Computed values

Calculations on the etch reaction GaF3(s) + H2O(g) → GaF2(OH)(g) + HF(g) of GaF$_3$ (bulk) (space group R-3c) with HSE06-D3(BJ)//r²SCAN+rVV10 (remark: only r2SCAN+rVV10 has a lab check's verdict) yield an overall reaction energy per atom removed of 2.68 eV. With rev-vdW-DF2, we obtain for the reaction HCHO* → CH2* + O* on Mo(110) precovered with 10.7 F per nm² (1.12 nm² cell) (remark: this method missed its lab check on clean surfaces' barriers; the layer has a lower arrangement that the search missed; the layer rearranges into a higher form than its reference, and a lower one may exist; any barrier to entering the layer is left out) a transition-state energy relative to the gas-phase reactant of -1.60 eV. Calculations on Ge on Ga's site with added H near the interface of Al2O3 on cation-terminated In0.5Ga0.5As(001) (3.6 Å into the In0.5Ga0.5As from interface 1, the upper cation-terminated (001) face of In0.5Ga0.5As against Al2O3) with HSE06 (remark: one site in one model; one charge is only metastable; the passivant doesn't stay bonded at the defect; includes a wider rearrangement of the stack; this method missed its lab check) yield a trap energy E$_T$ − E$_V$ for the +2/+1 transition, with respect to the In$_{0.5}$Ga$_{0.5}$As valence band of 1.00 eV and a trap energy E$_T$ − E$_V$ for the +2/0 transition, with respect to the In$_{0.5}$Ga$_{0.5}$As valence band of 0.57 eV. With r²SCAN with a full core hole, we obtain for an O atom (neighbours Ga at 1.89 Å (which has 5 O), In at 2.11 Å (5 O), In at 2.14 Å (5 O), In at 2.36 Å (6 O)) in amorphous indium gallium oxide with an atomic In:Ga ratio of 1:2 (defect-free, quenched sample 4, 1 eV broadening, energy scale calibrated to ZnO's measured peak) (remark: not checked against measurements; a learned potential made the glass) an O K-edge σ$_{abs}$ at peak 1 of 3 of 0.94 Mb, an oxygen K-edge photoabsorption cross section at peak 2 of 3 of 0.83 Mb and an O K-edge absorption cross section at the 3rd of 3 peaks of 0.42 Mb. With binary-encounter-Bethe (BEB) theory on Hartree-Fock orbitals with an ωB97M-V threshold, we obtain for gaseous GaMeBr2 (name: dibromo(methyl)gallium) (remark: not checked against measurements) an electron-impact total ionization cross section (TICS) at 12 eV of 0.451 Å². With HSE06//r²SCAN+rVV10, we obtain for the removal of one surface atom as H2O(g) on surface formed by adsorbing HBr on bare rutile TiO$_2$(110) at an areal density of 5.2 nm⁻² (1.15 nm² cell) (remark: not checked against measurements; a rebuilt layer, which a real surface needn't reach; an upper bound; sensitive to the slab's thickness) a ΔE$_{rem}$ (minimum over sites found, any ligands supplied by the surface) of 0.79 eV. Calculations on gaseous NiCl2(NHMe2) (name: dichloro(dimethylamine)nickel) with binary-encounter-Bethe (BEB) theory on Hartree-Fock orbitals with an ωB97M-V threshold (remark: not checked against measurements; its ionization threshold is unsure) yield an electron-impact total ionization cross section (TICS) at 10 eV of 0.00760 Å² and an electron-impact total ionization cross section (TICS) at 12 eV of 0.260 Å². With r²SCAN, we obtain for Hf-doped Zn$_2$SnO$_4$ (P$_{4122}$), 6.25% Hf_Zn, 1.5×10²¹ cm⁻³ (periodic array of neutral dopants, site beside 6 O, at the undoped r2SCAN lattice, site symmetry 2, no spin-orbit coupling) (remark: not checked against measurements; another form is close in energy, and other methods may prefer it) a Fermi level position with respect to the conduction band edge (E$_F$ − E$_c$) of 1.838 eV. With r²SCAN-D4/SMD//B3LYP-D4, we obtain for the reaction in which aqueous F⁻ cleaves the Si-H bond of SiH$_2$(OH)-H (3 further explicit waters, etchant at 1 mol/L, associative path) (remark: this method missed its lab check) a Gibbs free energy barrier at 25 °C (largest rise from the reactants or any preceding minimum) of 75.5 kJ mol⁻¹ and a base-10 logarithm of the per-bond Eyring rate in s⁻¹ at 25 °C and an etchant concentration of 1 mol L⁻¹ of -0.4. With HSE06, we obtain for substitutional N on an O site near the amorphous HfO$_2$/amorphous In$_3$GaZn$_2$O$_8$ interface (2.6 Å into the amorphous In3GaZn2O8 from interface 1, at a site bonded to 3 In + 1 Zn) (remark: one site in one model; a metastable level; the glass itself may hold the carrier; includes a wider rearrangement of the stack; not converged with the cell's size; its depth differs with its charge; this method missed its lab check) a defect level (+3/+2) above E$_V$ of a-HfO$_2$ of 2.51 eV and a (+3/+2) charge transition level below the CBM of amorphous HfO$_2$ of 3.04 eV. With r²SCAN+rVV10, we obtain for single Sr atom on freestanding monolayer 1H-MoSe$_2$ with an O_Se substitutional defect in the upper face (remark: not checked against measurements; assumes that the spin changes freely) a through-sheet diffusion barrier from above, starting at the landing site of 5.52 eV and an out-of-plane diffusion barrier across the sheet from the bottom side, from the landing site of 4.36 eV. With DD-PBE0 on HSE06 geometries, we obtain for Ca on Al's site next to Zr on Al's site in wurtzite AlN (space group P63mc) (charge -1, spin 1/2, about Cs symmetry, nucleus: Zr with 5 N at 2.07 to 2.73 Å, part of the defect and with the most spin) (remark: not checked against measurements) a ⁹¹Zr quadrupole coupling constant C$_Q$ of -12.9 MHz.